DFT results

Crystal	Space group	Case	Functional	Remark	Quadrupolar coupling constant χ of oxygen-17 [MHz]	N↑ − N↓ in the atom's Voronoi cell [electrons]
m-HfO₂	-	Cr-for-Hf substitution, charge +1, spin 1/2, about C1 symmetry, nucleus: O with 1 Cr at 2.07 Å and 3 Hf at 2.17 to 2.29 Å, 2.07 Å from the atom with the most spin	r2SCAN on HSE06 geometries	-	-2.70	0.002
α-quartz SiO2	P3221	Sn on Si's site next to a vacancy of O, charge +1, spin 1/2, about C1 symmetry, nucleus: O with 2 Si at 1.62 to 1.63 Å, 3.35 Å from the atom with the most spin	r2SCAN on HSE06 geometries	this charge is never the stable one	-5.03	0.016